Q: What does scalar-relativistic PBE0 give for a single gas-phase pair of neutral Cu and Lu atoms (lowest electronic state found, relative to the separate atoms) (remark: not checked against measurements)?
A: The interaction energy ΔE_int at 1.4 Å is 20.21 eV, the interaction energy ΔE_int at 1.5 Å is 12.58 eV, the interaction energy ΔE_int at 1.6 Å is 7.696 eV, the interaction energy ΔE_int at 1.8 Å is 2.506 eV, the interaction energy ΔE_int at 2 Å is -0.112 eV and the interaction energy ΔE_int at 2.2 Å is -1.373 eV.

Task: estimate the DD-RSH-CAM result for silver at an interstitial site in tetragonal SnO.
Answer: shortest Ag–Sn bond length, q = +1 2.57 Å

Q: What does ωB97M-V//ωB97X-D3(BJ) give for gaseous Nb(NEt2)⁺ (rearranged, cation of: (diethylamido)niobium)?
A: The GS spin multiplicity is 4.

Q: What does PBEsol on HSE06 geometries give for the model's 2 N atoms bonded to two Si and one Al in the amorphous Si3N4 in a stack of Si₃N₄/Al₀.₂₅Ga₀.₇₅N system (polar Al₀.₂₅Ga₀.₇₅N orientations) (remark: atoms' shifts narrowly missed their lab check; one small model of the interface; includes this model's interface dipole)?
A: The avg. initial-state N 1s CLS vs. mean BE in the Al₀.₂₅Ga₀.₇₅N interior is -0.82 eV, the lowest initial-state contribution to the nitrogen 1s chemical shift from the mean peak position inside the Al₀.₂₅Ga₀.₇₅N is -0.86 eV and the N 1s core-level BE shift (initial state, highest value, relative to the mean inside the Al₀.₂₅Ga₀.₇₅N) is -0.78 eV.

Q: What does transition-state theory on optB88-vdW//r2SCAN+rVV10 give for RuO4 adsorbed on methylated amorphous SiO₂ as a model for SiOCH, with 2.8 Si–CH₃ nm⁻² and 1.4 OH nm⁻² (1.45 nm² cell, gas at 10 Pa) (remark: not checked against measurements; a lower, reacted state exists; one patch of a glass that a learned potential made; the slab may have a lower form)?
A: The lg θ_eq for molecular adsorption at 250 °C, with no reactions considered is -5.6.

Q: What does harmonic transition-state theory on rev-vdW-DF2 give for CH₃CH(CH₃)OH_ads → CH₃CH(CH₃)O_ads + H_ads on aluminum-terminated Al₃Ti(110) (remark: this method missed its lab check on barriers)?
A: The log10 of the forward rate coefficient in s⁻¹ at 200 °C is 8.4, the log10 of the forward rate coefficient in s⁻¹ at 300 °C is 9.2, the log10 of the forward rate coefficient in s⁻¹ at 400 °C is 9.7, the log10 of the reverse rate constant in s⁻¹ at 300 °C, per site at unit coverages is 1.1 and the common logarithm of the reaction probability per molecule striking the surface from the gas at 300 °C is -0.6.

Q: What does RPBE on r2SCAN geometries give for Mo_Ru in a-Ru₈₀P₂₀ (mean over sites) (remark: not checked against measurements; a learned potential made the glass; sites were chosen for an easy hop of the host's atom)?
A: The binding energy to a neighboring Ru vacancy (positive = attractive) is 0.05 eV and the migration energy for exchange with a neighbouring Ru vacancy is 0.61 eV.

Q: What does r2SCAN with spin–orbit coupling + a Boltzmann size-effect model give for rock-salt TaC in Fm-3m (averaged over orientations, single crystal with fully diffuse surfaces) (remark: not checked against measurements; its bulk resistivity comes from a calculation that missed its lab check; the phonons aren't converged)?
A: The resistivity at 295 K for a film thickness of 5 nm is 29.0 μΩ cm, the resistivity at 295 K for a film thickness of 10 nm is 25.4 μΩ cm, the resistivity at 295 K for a film thickness of 20 nm is 23.7 μΩ cm and the resistivity at 295 K for a film thickness of 50 nm is 22.7 μΩ cm.